According to PBE0@PBE, ilmenite-type magnesium metastannate has a calculated energy band gap of 5.14 eV. As measured, MgSnO3 (phase not stated) has an optical gap of 3.38 eV (film, direct allowed, spray-deposited from 1:1 Mg:Sn solution, annealed at 500 C, Tauc plot).
According to vdW-DF2, Ga5P3As2 (No. 160) (-3% uniaxial strain along [1-100]) has a hole effective mass mh* harmonically averaged over directions of 0.130 m_0.
At the DFT (r2SCAN) level, MoGe (No. 198) (+1% biaxial strain in the (001) plane) shows a DOS within ~0.2 eV of EF of 0.712 states/eV per atom.
At the PET-OMat-S+D3(BJ) (machine-learned potential) level, wurtzite ZnTe (P63mc) (-2% uniaxial strain along [0001]) shows a strain energy Es of 3.265 meV/atom and a uniaxial stress (tension positive) of -1.867 GPa.
According to DFT-PBEsol, SnInAu3Cu3 (No. 25) has a DOS within ~0.2 eV of EF of 0.331 states/eV per atom.
At the DFT-PBE level, W2Zr (No. 227) (+1.5% biaxial strain in the (001) plane) shows a calculated energy band gap of 0.00 eV. In the lab, unstrained W2Zr (Fd-3m) shows a band gap of 0 eV (a metal, no gap).
At the DFT-PBE level, RuBC (No. 187) (remark: not the ground state) shows a formation energy from the elements of 0.52 eV atom⁻¹.
At the DFT-PBEsol level, Mg2SbBr (No. 187) shows a theoretical density of 3.525 g/cm³, an average nearest-neighbor distance of 2.825 Å, a lattice parameter along the a axis of 4.893 Å, a unit-cell parameter c of 5.687 Å and a mean distance between the Mg site and its first-shell neighbors of 2.827 Å.